Relaxed structures from a DFT study of the gas-phase oxidative addition IrCl3 + SiH2Cl2 → IrH(SiHCl2)Cl3

They can include metastable forms and fragments. Learned potentials proposed many of the starting structures.

An intermediate (5 Cl, 2 H, 1 Ir and 1 Si atoms, triplet), relaxed in ωB97X-D3(BJ):
9
pbc="F F F"
Ir -0.148 -0.546 0.917
Cl 0.086 -0.452 3.158
Cl -2.356 -0.046 1.007
Cl 1.757 -1.745 0.651
Cl 1.742 0.346 -2.251
Si 0.149 0.583 -1.072
H 0.518 1.194 0.328
H -0.454 -0.937 -0.739
Cl -1.294 1.602 -1.999

The reactants' complex (5 Cl, 2 H, 1 Ir and 1 Si atoms, triplet), relaxed in ωB97X-D3(BJ):
9
pbc="F F F"
Ir 1.461 0.192 1.078
Cl 1.516 -0.484 -1.089
Cl 3.639 0.017 1.253
Cl 1.292 0.866 3.204
Cl -0.911 0.383 0.903
Si -1.447 -0.192 -1.083
H -0.919 0.799 -2.021
H -1.159 -1.617 -1.255
Cl -3.472 0.036 -0.991
